- ordered GeSe0.25S0.75 [P-1, #2], Sb-on-Se substitution, ordered alloy: HSE06 hybrid DFT shortest Sb–Ge separation, defect charge -1 2.67 Å, off-centre displacement of the Sb atom at charge -1 0.17 Å